compound & symmetry & functional & calculated direct gap Eg,dir [eV] \\
\hline
Al2GeO5 & Pnma, No. 62 & GGA-PBE & 3.593 \\